{"compound": "H2S/a-SiO2 (2.1 OSiMe3 nm⁻², 2.1 OH nm⁻²)", "system": "coverage 0.69 per nm², intact", "method": "r2SCAN+rVV10", "remark": "one small patch, and a learned potential made the glass; the surface is metastable, as it has a lower form", "shortest hydrogen bond (S-H···O, from the adsorbate's H to the acceptor) [Å]": 2.22, "largest change in S-H bond length on adsorption [Å]": 0.006}